Simulation summary

Compound & System & Theory & Remark & Result \\
\hline
intermediate of the gas-phase ligand exchange BCl3 + Al(N(CH3)2)3 → BCl2N(CH3)2 + Al(N(CH3)2)2Cl & spin multiplicity 1, containing both the breaking and the forming bonds & ωB97X-D3(BJ) & - & Al-Cl distance (bond that the reaction forms) 2.30 Å; Al-Cl Mayer bond order (bond that the reaction forms) 0.64 \\
adsorbate-free amorphous Al2O3 & tetrakis(ethylmethylamido)hafnium adsorbed, lateral cell area: 1.11 nm² & optB88-vdW//r²SCAN+rVV10 & not checked against measurements; crowded by its periodic images; includes a rearrangement of the surface; one patch of a glass that a learned potential made & molecular adsorption energy (negative if bound) -4.58 eV \\